Computed values

formula; symmetry; case; functional; remark; result
diamond cubic Si; Fd-3m; Ge on Si's site next to interstitial H, net spin 1 μB at charge 0 and 0 μB at charge -1, in a metastable form at charge 0; DFT-HSE06; "one charge is never the lowest (negative U); such barriers missed their lab check, and real ones can be far lower"; "classical electron capture barrier at charge 0 from the configuration coordinate diagram 0.75 eV; ΔE_b for e⁻ capture (Marcus), initial charge state 0 0.61 eV; ΔE_b for h⁺ capture (Marcus), initial charge state -1 0.15 eV"
beta-Ga2O3; C2/m, monoclinic; oxygen-site vacancy, O site type: 4 × Ga at mean 2.01 Å, spin polarization 0 μB at q = +2 and 1 μB at q = +1, metastable minimum used for q = +1; DFT-r2SCAN; "one charge is never the lowest (negative U); the host also self-traps holes; such barriers missed their lab check, and real ones can be far lower"; height of the crossing point above the initial-state minimum in the configuration coordinate diagram, hole capture at q = +1 0.77 eV
beta-Si3N4; P63/m; interstitial Si, net spin 1 μB at charge -3 and 0 μB at charge -4, in a metastable form at charge -3; DFT-HSE06; "an unsure charge correction; such barriers missed their lab check, and real ones can be far lower"; "classical electron capture barrier at charge -3 from the configuration coordinate diagram 0.01 eV; ΔE_b for e⁻ capture (Marcus), initial charge state -3 0.01 eV"
wurtzite AlN; -; aluminum-site vacancy, total magnetic moment 2 μB for q = +1 and 3 μB for q = 0; DFT-r2SCAN; "may be a broken-symmetry spin state; such barriers missed their lab check, and real ones can be far lower"; "height of the crossing point above the initial-state minimum in the configuration coordinate diagram, hole capture at q = 0 0.00 eV; ΔE_b for h⁺ capture (Marcus), initial charge state 0 0.00 eV"
m-HfO2; -; osmium substituting for hafnium, total magnetic moment 1 μB for q = -1 and 0 μB for q = -2; DFT-r2SCAN; "the carrier changes its orbital on the way; such barriers missed their lab check, and real ones can be far lower"; "classical electron capture barrier at charge -1 from the configuration coordinate diagram 0.01 eV; ΔE_b for e⁻ capture (Marcus), initial charge state -1 0.01 eV"
wurtzite GaN; -; molybdenum interstitial, total magnetic moment 2 μB for q = +2 and 1 μB for q = +1; DFT-HSE06; "the carrier changes its orbital on the way; from an extrapolated curve; such barriers missed their lab check, and real ones can be far lower"; classical electron capture barrier at charge +2 from the configuration coordinate diagram 0.01 eV
quartz (SiO2); P3_221, trigonal; iridium interstitial, spin-polarized, total moment 2 μB at charge state +1 and 1 μB at charge state 0, not the lowest-energy structure but a metastable one at charge state +1; DFT-HSE06; "from an extrapolated curve; such barriers missed their lab check, and real ones can be far lower"; height of the crossing point above the initial-state minimum in the configuration coordinate diagram, hole capture at q = 0 2.08 eV
4H-SiC; -; magnesium substituting for silicon, at the k site of Si, total magnetic moment 1 μ_B for q = -1 and 0 μ_B for q = -2; DD-r²SCAN; such barriers missed their lab check, and real ones can be far lower; "classical electron capture barrier at charge -1 from the configuration coordinate diagram 1.58 eV; ΔE_b for e⁻ capture (Marcus), initial charge state -1 2.04 eV; ΔE_b for h⁺ capture (Marcus), initial charge state -2 0.53 eV"
diamond-cubic Ge; -; substitutional silver impurity, total magnetic moment 1 μB for q = -2 and 0 μB for q = -3; DFT-r2SCAN; "one charge would lose its carrier to a band; the carrier changes its orbital on the way; from an extrapolated curve; such barriers missed their lab check, and real ones can be far lower"; "classical electron capture barrier at charge -2 from the configuration coordinate diagram 0.30 eV; height of the crossing point above the initial-state minimum in the configuration coordinate diagram, hole capture at q = -3 1.79 eV"
monoclinic InGaZnO4; P2/m, monoclinic; iron substituting for gallium, ordered cations, spin moment of 4 μB in the +1 charge state and 5 μB in the 0 charge state; DFT-r2SCAN; such barriers missed their lab check, and real ones can be far lower; classical electron capture barrier at charge +1 from the configuration coordinate diagram 0.03 eV
m-ZrO2; -; fluorine interstitial, spin-polarized, total moment 1 μB at charge state 0 and 0 μB at charge state -1, not the lowest-energy structure but a metastable one at charge state -1; DFT-HSE06; such barriers missed their lab check, and real ones can be far lower; "classical electron capture barrier at charge 0 from the configuration coordinate diagram 0.36 eV; ΔE_b for e⁻ capture (Marcus), initial charge state 0 0.50 eV"
sinoite (Si2N2O); -; silicon-site vacancy, spin-polarized, total moment 1 μB at charge state -1 and 0 μB at charge state -2, not the lowest-energy structure but a metastable one at charge state -2; DD-r²SCAN; "one charge is never the lowest (negative U); such barriers missed their lab check, and real ones can be far lower"; "classical electron capture barrier at charge -1 from the configuration coordinate diagram 2.31 eV; ΔE_b for e⁻ capture (Marcus), initial charge state -1 2.33 eV; ΔE_b for h⁺ capture (Marcus), initial charge state -2 1.09 eV"